Simulation summary

| Compound | Symmetry | System | Theory | Result |
|---|---|---|---|---|
| FeIrRuTi | No. 216 | Mössbauer hyperfine parameters of 193Ir | r2SCAN | Ir isomer shift δ (vs. Ir metal) 0.90 mm/s; electric quadrupole splitting at the iridium nucleus 0.00 mm/s |
| BaF8Pu2 | No. 2 | - | r2SCAN+U | atomic volume 14.7 A^3/atom |
| CaMoO6Sb | No. 15 | - | r2SCAN+U | atomic volume 13.3 A^3/atom |
| Ba2F11KV2 | No. 12 | - | HSE06 | calculated E_g^dir 3.67 eV |
| Ag2BaCa3 | No. 12 | - | r2SCAN | atomic volume 35.2 A^3/atom |
| CaGa2Sb2 | No. 166 | - | r2SCAN+rVV10 | magnitude of C_Q(Ga) 22.7 MHz; position of the highest-frequency peak in the gallium NQR spectrum 11.4 MHz; EFG V_zz (Sb) -11.4 ×10²¹ V/m²; asymmetry parameter η of the Sb EFG tensor 0.00; magnitude of C_Q(Sb) 149 MHz; position of the highest-frequency peak in the antimony NQR spectrum 44.8 MHz |
| FeIr2 | I4/mmm | - | r2SCAN | shear modulus 156 GPa; Young's modulus E 395 GPa; transverse contraction ratio 0.26; density 18 g/cm^3; bulk modulus under hydrostatic loading 277 GPa; universal anisotropy factor A_U 0.36 |
| ZrSe5 | Cmcm | - | r2SCAN+rVV10 | EFG V_zz (Zr) -1.88 ×10²¹ V/m²; asymmetry parameter η of the Zr EFG tensor 0.48; magnitude of C_Q(Zr) 8.00 MHz; position of the highest-frequency peak in the zirconium NQR spectrum 2.30 MHz |
| Pt2YZr | No. 11 | - | r2SCAN | single-crystal elastic constant C46 -2.8 GPa |
| Ni3ScSi2 | No. 12 | - | r2SCAN | net spin moment 0.04 μ_B/atom |
| AlCoFe2 | No. 71 | - | r2SCAN | single-crystal elastic constant C11 211 GPa; single-crystal elastic constant C12 120 GPa; single-crystal elastic constant C13 133 GPa; single-crystal elastic constant C22 321 GPa; single-crystal elastic constant C23 38.7 GPa; single-crystal elastic constant C33 303 GPa |
| As4La5Te | No. 12 | - | r2SCAN+rVV10 | EFG V_zz (Te) -1.83 ×10²¹ V/m²; asymmetry parameter η of the Te EFG tensor 0.01 |